First-principles data

Calculations on an F atom (in F5W; bonded to W, and to Ir of the surface; one of 2 alike) of the adsorbed product of the step WF6 → WF5* + F* on bare (111)-oriented iridium surface (areal coverage of 0.98 per square nanometer) with RPBE ΔSCF on r2SCAN+rVV10 geometries (remark: not checked against measurements; the product may have lower forms) yield a F 1s binding energy shift relative to F bonded to W in gas-phase WF$_6$ (work function of the adsorbate-free surface added) of -3.89 eV.
With PBEsol ΔSCF on r2SCAN+rVV10 geometries, we obtain for an F atom (bonded to Hf of the surface; accepting an H bond from O) of reacted F2 (split into 2 × F (on Hf)) on HfO$_2$(001) (monoclinic, hydroxylated, bridging OH at 7.6 nm⁻²) (areal coverage of 0.95 per square nanometer) (remark: not checked against measurements; other products may be lower) a BE(F 1s) − BE(F 1s, F bonded to F in F$_2$ gas) of -7.50 eV.
With HSE06 ΔSCF on r2SCAN+rVV10 geometries, we obtain for an F atom (bonded to Si, and to Ti of the surface; one of 2 alike) of intact adsorbed SiF4 on hydroxylated anatase TiO$_2$(001) slab with 4.7 terminally bound OH per nm² of surface (areal coverage of 0.78 per square nanometer) (remark: not checked against measurements; the real surface's full reconstruction is left out) a F 1s core-electron binding energy shift (ΔCEBE) relative to F bound to Si in an isolated SiF$_4$ molecule of -2.83 eV.
Calculations on an F atom (bonded to Ge of the surface) of reacted NF3 (split into F2N (on Ge) and F (on Ge)) on Ge(100)-2×1 surface saturated with H–Ge–Ge–OH dimers, all oriented the same way within a row (areal coverage of 0.78 per square nanometer) with PBEsol ΔSCF on r2SCAN+rVV10 geometries (remark: not checked against measurements; other products may be lower) yield a F 1s core-electron binding energy shift (ΔCEBE) relative to F bound to N in an isolated NF$_3$ molecule of -5.75 eV.
With PBEsol ΔSCF on r2SCAN+rVV10 geometries, we obtain for an F atom (in C5HF6O2; bonded to C; one of 6 alike) of reacted hexafluoroacetylacetone (enol) (split into C5HF6O2 (on Zr) and H (on O)) on ZrO$_2$($\bar{1}$11) (monoclinic, hydroxylated, bridging OH at 4.5 nm⁻²) (areal coverage of 0.75 per square nanometer) (remark: not checked against measurements; other products may be lower) a ΔE$_B$(F 1s) vs. F bonded to C in gas-phase Hhfac, mean of 6 alike atoms of -1.25 eV.
Calculations on an F atom (in C5HF6O2; bonded to C; one of 6 alike) of reacted hexafluoroacetylacetone (enol) (split into C5HF6O2 (on Sn) and H (on O)) on clean rutile SnO$_2$(110) (areal coverage of 0.78 per square nanometer) with r2SCAN ΔSCF on r2SCAN+rVV10 geometries (remark: not checked against measurements; other products may be lower) yield a ΔE$_B$(F 1s) vs. F bonded to C in gas-phase Hhfac, mean of 6 alike atoms of -0.75 eV, an initial-state part of the F 1s shift (relative to F bonded to C in gaseous Hhfac, a mean over 6 such atoms) of 0.29 eV and a final-state (screening) part of the F 1s shift (relative to F bonded to C in gaseous Hhfac, a mean over 6 such atoms) of -1.04 eV.
Calculations on the F$_{\mathrm{O}}$–Ta$_{\mathrm{Hf}}$ center in ordered Hf$_{0.5}$Zr$_{0.5}$O$_2$ [Pc, No. 7] (polar orthorhombic phase, Hf and Zr in alternate (001) planes, charge -2, on the O site with 2 Hf at 2.13 to 2.25 Å and 2 Zr at 2.13 to 2.26 Å, atom: F with 2 Zr at 2.15 to 2.35 Å, 1 Hf at 2.18 Å and 6 O at 2.46 to 2.78 Å, part of the defect) with r2SCAN ΔSCF (remark: such values missed their lab check, which had only other elements) yield a F 1s binding energy minus that of fluorine substituting for oxygen in charge state +1 of -0.70 eV, an initial-state contribution to the F 1s core-level shift relative to substitutional F on the O site in charge state +1 of -0.67 eV and a core-hole screening contribution to the F 1s binding-energy shift with respect to substitutional F_O with charge +1 of -0.03 eV.
With PBEsol ΔSCF on r2SCAN+rVV10 geometries, we obtain for an F atom (in a molecule with no bond to the surface; bonded to H; accepting an H bond from O, donating an H bond to O) of intact adsorbed HF on Si(100)-(2×1), with one OH and one H on each dimer, and every OH on the same side of the row (coverage 0.85 per nm²) (remark: not checked against measurements; the surface is metastable, as it has a lower form) a F 1s core-electron binding energy shift (ΔCEBE) relative to F bound to H in an isolated HF molecule of -3.47 eV.
Calculations on an F atom (in HF, which has no bond to the surface; bonded to H; donating an H bond to F) of reacted F2 (split into F (on Si) and HF (with H from the slab, with no bond to the surface)) on H/4H-SiC(0001) (1 ML, atop Si) (areal coverage of 1.02 per square nanometer) with HSE06 ΔSCF on r2SCAN+rVV10 geometries (remark: not checked against measurements; other products may be lower) yield a BE(F 1s) − BE(F 1s, F bonded to F in F$_2$ gas) of -5.24 eV.
Calculations on an F atom (bonded to W; one of 6 alike) of gaseous tungsten hexafluoride (WF6) (isolated molecule) with all-electron r2SCAN ΔSCF on r2SCAN+rVV10 geometries (remark: its lab check passed, but lacked some of these elements) yield a F 1s core-electron binding energy shift (ΔCEBE) relative to F bound to H in an isolated HF molecule of -0.89 eV.
Calculations on an F atom (bonded to C; one of 6 alike) of intact adsorbed hexafluoroacetylacetone (enol) on TiN(111) with NH adsorbed at 100% of the lattice positions that the next N atoms would occupy (areal coverage of 1.08 per square nanometer) with PBEsol ΔSCF on r2SCAN+rVV10 geometries (remark: not checked against measurements; an idealized termination; a bond of the surface opens) yield a core-level F 1s binding-energy shift (relative to F bonded to C in gaseous Hhfac, a mean over 6 such atoms, after adding the adsorbate-free surface's work function) of -3.85 eV.
Calculations on an F atom (bonded to 3 Ti of the surface; one of 2 alike) of reacted hexafluoroacetylacetone (enol) (split into C5HF4O2 (on Ti), 2 × F (on Ti) and H (on Ti)) on bare (0001)-oriented titanium surface (areal coverage of 0.84 per square nanometer) with PBEsol ΔSCF on r2SCAN+rVV10 geometries (remark: not checked against measurements; other products may be lower) yield a core-level F 1s binding-energy shift (relative to F bonded to C in gaseous Hhfac, a mean over 6 such atoms, after adding the adsorbate-free surface's work function) of -4.10 eV.